Calculated properties

| Compound | Space group | Theory | Direction-averaged CLTE (PBEsol, full QHA, T = 300 K) [10⁻⁶/K] | measured |
|---|---|---|---|---|
| Zr2La2O7 | #227 | PBEsol, fully quasi-harmonic | 11.1 | linear thermal expansion coefficient 9.1 10⁻⁶/K (pyrochlore, 303 to 1273 K) |